Calculated properties

- BaBiMg2Sb in P3m1: r2SCAN elastic modulus C13 20.64 GPa, elastic modulus C33 69.52 GPa, elastic modulus C44 28.28 GPa, polycrystalline Poisson's ratio ν (Hill average) 0.221, isotropic aggregate VP 3.746 km/s, polycrystalline transverse sound velocity 2.241 km/s